Simulation summary

gadolinium-doped wurtzite GaN (8.33% of cation sites) ((0001) film, -1% epitaxial strain, one Ga44Gd4N48 SQS supercell) was studied in r²SCAN+rVV10, where its average Z*_Born(Ga) for directions perpendicular to c equals 2.65 e, its mean Z*∥(Ga), parallel to c equals 2.78 e, its average Z*_Born(Gd) for directions perpendicular to c equals 3.21 e, its mean Z*∥(Gd), parallel to c equals 3.42 e, its average Z*_Born(N) for directions perpendicular to c equals -2.69 e and its mean Z*∥(N), parallel to c equals -2.84 e.
scandium-doped wurtzite GaN (29.2% of cation sites) (zero external stress, random alloy modelled by one Ga34Sc14N48 SQS) was studied in r²SCAN+rVV10, where its average Z*_Born(Ga) for directions perpendicular to c equals 2.70 e, its mean Z*∥(Ga), parallel to c equals 2.79 e, its average Z*_Born(Sc) for directions perpendicular to c equals 3.03 e, its mean Z*∥(Sc), parallel to c equals 3.29 e, its average Z*_Born(N) for directions perpendicular to c equals -2.80 e and its mean Z*∥(N), parallel to c equals -2.94 e.